NaCu4Se2S2 (P3m1) was studied in r²SCAN (remark: doubtful: the cell and its end members may not have kept one structure), where its alloy formation enthalpy from the P-3m1 parent compounds NaCu4S4 and NaCu4Se4 equals 14.03 meV per atom.